Calculated properties

Ta2CSe (space group R-3m, #166) by r2SCAN → proportion of the equilibrium particle surface occupied by the dominant facet type 95 %, Wulff shape flatness 33.49, elongation of the Wulff polyhedron 1, sphericity of the Wulff shape 0.22
barium nickel oxide BaNiO2 (space group Cmcm, #63) by r2SCAN+U → proportion of the equilibrium particle surface occupied by the dominant facet type 33 %, Wulff shape flatness 1.09, sphericity of the Wulff shape 0.88
cesium tin selenide CsSn9Se18 (space group P-3m1, #164) by r2SCAN+rVV10 → proportion of the equilibrium particle surface occupied by the dominant facet type 57 %, Wulff shape flatness 3.97, elongation of the Wulff polyhedron 1, E_f of a 5 nm nanoparticle -0.418 eV atom⁻¹
thallium indium gallium oxide TlIn2GaO5 (space group P6_3/mmc, #194) by r2SCAN → proportion of the equilibrium particle surface occupied by the dominant facet type 99 %, elongation of the Wulff polyhedron 1
Ba3(O2)7 (space group C2/m) by r2SCAN+rVV10 (remark: with most of the surface rearranged) → proportion of the equilibrium particle surface occupied by the dominant facet type 57 %, elongation of the Wulff polyhedron 1.03, sphericity of the Wulff shape 0.76
tantalum selenide Ta2Se (space group P4/nmm, #129) by r2SCAN → proportion of the equilibrium particle surface occupied by the dominant facet type 90 %, Wulff shape flatness 18.16, elongation of the Wulff polyhedron 1
NaLiAl2TiSi3O12 (space group P21) by r2SCAN → proportion of the equilibrium particle surface occupied by the dominant facet type 76 %
potassium scandium zirconium nitride KSc4Zr3N8 (space group R-3m, #166) by r2SCAN → proportion of the equilibrium particle surface occupied by the dominant facet type 51 %, elongation of the Wulff polyhedron 1, sphericity of the Wulff shape 0.76, E_f of a 5 nm nanoparticle -1.782 eV atom⁻¹
Ti19AsS36 (space group P-3m1, #164) by r2SCAN → proportion of the equilibrium particle surface occupied by the dominant facet type 70 %, Wulff shape flatness 7.2, elongation of the Wulff polyhedron 1, E_f of a 5 nm nanoparticle -1.432 eV atom⁻¹
Cs3SiB11H2 (space group C2/m, #12) by r2SCAN+rVV10 → proportion of the equilibrium particle surface occupied by the dominant facet type 83 %
barium lanthanum telluride BaLa5Te8 (space group I-4, #82) by r2SCAN+rVV10 (remark: 64% if the elements aren't told apart) → proportion of the equilibrium particle surface occupied by the dominant facet type 25 %
cesium scandium hafnium sulfide CsSc13Hf6S32 (space group P2/m, #10) by r2SCAN+rVV10 → proportion of the equilibrium particle surface occupied by the dominant facet type 79 %, Wulff shape flatness 6.95, elongation of the Wulff polyhedron 1.06, E_f of a 5 nm nanoparticle -1.960 eV atom⁻¹
RbSc2B2O2 (space group P-3m1) by r2SCAN → proportion of the equilibrium particle surface occupied by the dominant facet type 73 %, elongation of the Wulff polyhedron 1, sphericity of the Wulff shape 0.53
RbKCuVSe4 (space group C2, #5) by r2SCAN+rVV10 → proportion of the equilibrium particle surface occupied by the dominant facet type 42 %
La4GeS3 (space group I4/mmm) by r2SCAN+rVV10 (remark: 92% if the elements aren't told apart) → proportion of the equilibrium particle surface occupied by the dominant facet type 63 %
Fe-Ni compound FeNi3 (space group C2/m, #12) by r2SCAN (remark: 67% if the elements aren't told apart) → proportion of the equilibrium particle surface occupied by the dominant facet type 32 %